## Gd-doped orthorhombic Pbcn HfO₂ with 6.25% of cation sites doped and charge-compensating O vacancies on 1.56% of O sites, in-plane lattice fixed to the polar phase's (001) plane at -2% biaxial strain, most stable orientation of this phase, one Hf₃₀Gd₂O₆₃ special quasirandom structure
r²SCAN+rVV10 results
effective CN of Gd: 5.7
mean bond length around Gd: 2.273 angstrom
effective CN of Hf: 5.7
mean bond length around Hf: 2.072 angstrom
effective CN of O: 2.9
mean bond length around O: 2.078 angstrom